Computed values

## copper (110) (clean starting surface, added chlorine coverage 1.4 nm⁻²), recoil ejection of Cl from the surface, chlorine at the very top of the slab, attached through 2 Cl–Cu bonds, recoiling perpendicularly outward, 0 K, 0.72 nm² cell
r²SCAN molecular dynamics results
remark: this method missed its lab check on differences between elements' cohesive energies; the fragment may still share charge with the slab where its flight was stopped
threshold energy for recoil ejection: 3.89 eV
threshold recoil energy as a multiple of the removal energy without relaxation: 1.04

## gas-phase reaction SeH(NiPr2) → Se + HNiPr2
ωB97M-V//PBE0-D3(BJ) results
remark: not checked against measurements; the products need a change of spin
enthalpy of activation at 298 K (one step): 137.2 kJ mol⁻¹
single-step barrier height in Gibbs free energy at 298 K and 1 bar: 139 kJ mol⁻¹
single-step barrier height in Gibbs free energy at 500 K and 1 bar: 140 kJ mol⁻¹
single-step barrier height in Gibbs free energy at 700 K and 1 bar: 141 kJ mol⁻¹

## gas-phase dissociative electron attachment e⁻ + HfI(NMe2)3 → HfI(NMe2)2 + NMe2⁻
B2GP-PLYP-D3(BJ)//ωB97X-D3(BJ) results
remark: not checked against measurements
reaction threshold energy from thermochemistry at 0 K: 3.93 eV

## initially bare NiSi(010), in the setting Pnma, whose b is the shortest axis, after adsorbing 10.6 Br per nm², reaction 1/2 Br2(g) → Br(surface), 1.13 nm² cell
rev-vdW-DF2//r²SCAN+rVV10 results
remark: not checked against measurements; a rebuilt layer, which a real surface needn't reach; the starting surface has a lower form
coverage-averaged reaction energy, 0 → this coverage: -1.45 eV
average reaction energy from 7.1 per nm² to this coverage: -0.99 eV

## amorphous InGaZnO4 with 6.9 OH per nm², C atom (in C5H8InO3; bonded to 3 H and C; one of 2 alike) of the adsorbed product of the step O-In(acac)2* + H2O → O-In(OH)(acac)* + Hacac (earlier: In(acac)3 binds at O-H and loses acac as Hacac), coverage 0.86 per nm²
HSE06 ΔSCF on r²SCAN+rVV10 geometries results
remark: not checked against measurements; one small patch, and a learned potential made the glass; the surface is metastable, as it has a lower form; the product may have lower forms
core-level C 1s binding-energy shift (relative to C bonded to 3 H and C in gaseous In(acac)3): -0.67 eV

## H2S adsorbate on a clean IrO2(110) substrate, coverage 0.83 per nm², reacted: split into SH (on Ir) and H (on O), 1 S-H bond opened
RPBE results
remark: the same calculation in r2SCAN+rVV10 missed its lab check; the thin slab distorts; other products may be lower
reactive adsorption energy from the gas (negative if exothermic): -2.06 eV

## stack of MoSe2, MoSe2 and WSe2 (bottom to top) in AbA BaB CbC stacking, site order bottom to top, uppercase = anion, coherently strained layers
DFT (LDA) results
remark: not checked against measurements
distance between neighboring atomic planes at the interface of layers 1 and 2 from the bottom: 3.047 angstrom
distance between neighboring atomic planes at the interface of layers 2 and 3 from the bottom: 3.059 angstrom

## O vacancy holding one H in amorphous In-Zn oxide (In:Zn = 2:1), charge state q = 0, hydrogen forming 1.66 and 1.91 Å bonds to Zn and a bond of 2.35 Å to In, with its nearest O at 2.60 Å
DFT-r2SCAN results
remark: a learned potential made the glass
H Bader charge: -0.46 e

## surface step Ru(C2H5)Cl3* + H* ⟶ RuCl3* + C2H6* on RuAl(100) terminated by Al
rev-vdW-DF2 results
breaking Ru-C bond distance at the TS: 2.33 angstrom
C–H distance in the transition state, forming bond: 1.36 angstrom
ν_imag of the transition state (magnitude, slab frozen): 591 cm-1
net Bader charge of the adsorbate at the transition state: -2.62 e
ΔE_ZPE‡ for the forward reaction: 0.04 eV

## interstitial O in a stack of orthorhombic Hf0.5Zr0.5O2 between TiN(111) electrodes, at a depth of 2.6 Å into the electrode from interface 1, 6.3×10¹³ cm⁻²
DFT-PBEsol results
remark: one site in one model; only metastable here
QTAIM atomic charge of O: -1.15 e

## tetragonal P42/nmc ZrO2 with Ce substituting 12.5% of the cations, fully relaxed Zr28Ce4O64 supercell, one special quasi-random structure
DFT (LDA) results
remark: not checked against measurements
mean optical dielectric constant: 5.92

## free pair of neutral magnesium and argon atoms, lowest electronic state found, relative to the separated-atom limit
scalar-relativistic CCSD(T) results
remark: not checked against measurements
E_int at R = 0.4 Å: 1056.7 eV
E_int at R = 0.45 Å: 785.9 eV
E_int at R = 0.5 Å: 580.2 eV
E_int at R = 0.6 Å: 332.5 eV
E_int at R = 0.7 Å: 205.2 eV
E_int at R = 0.8 Å: 135.6 eV

## TiO2 (rutile), C2/c film, (111) orientation, in-plane lattice interpolated 25% from unstrained toward SnO2
DFT (LDA) results
remark: not checked against measurements; its symmetry isn't settled
total-energy difference (strained minus stress-free cell): 13.3 meV per formula unit
average in-plane normal stress (positive in tension): 5.1 GPa
strain applied to the film plane via the basal-plane lattice parameter (tension positive): 0.95 %
in-plane strain εc imposed through lattice constant c (tensile > 0): 2.34 %

## MoOF2/Mo(110)
r²SCAN+rVV10//rev-vdW-DF2 results
remark: the same calculation in rev-vdW-DF2 missed its lab check; some starts fell apart, so it may be short-lived
surface binding energy of the adsorbate, Eb (negative if bound): -4.63 eV
formation energy (reference phases: Mo(s), HF(g), H2O(g), H2(g)): -3.30 eV

## first transition state in the aqueous cleavage of the In-As bond of In(OH)2(H2O)-AsH2 (a cluster model of InAs) by acid hydrolysis with H3O⁺, 3 further explicit waters, etchant at 1 mol/L, hydrolysis; at this point: 3 H transfers
B3LYP-D4/C-PCM results
interatomic distance r(In-As) for the bond to the departing group: 2.573 angstrom
magnitude of the imaginary vibrational frequency: 989 cm-1

## otherwise Cl-saturated Si(001)(2×1), reaction GaCl3(g) → GaCl2* + Cl* (dissociative adsorption) at the two atoms of one dimer (bare Si and bare Si), 2.36 nm² surface cell
transition-state theory on r²SCAN+rVV10 results
remark: this method missed its lab check on barriers; the saddle may be that of another motion
common logarithm of the rate constant in s⁻¹ for the adsorbed reactant to cross the barrier at 1000 °C: 11.0